{"compound": "Ca5ZnO6", "space_group": "C2/m", "method": "r2SCAN meta-GGA", "RMS atomic displacement (Ca, a axis, 298 K) [Å]": 0.073, "√⟨u_b²⟩ of Ca at 298 K [Å]": 0.072, "298 K rms displacement ⟨u_c²⟩^(1/2) of calcium atoms [Å]": 0.073, "RMS atomic displacement (Zn, a axis, 298 K) [Å]": 0.140, "√⟨u_b²⟩ of Zn at 298 K [Å]": 0.160, "298 K rms displacement ⟨u_c²⟩^(1/2) of zinc atoms [Å]": 0.137}
{"compound": "cubic perovskite strontium ferrate(IV)", "space_group": "Pm3̄m", "method": "DFT (PBEsol)", "current-weighted average electron MFP ⟨ℓ⟩ at 300 K [nm]": 8.5, "transport spin polarization P (majority minus minority) [%]": 16}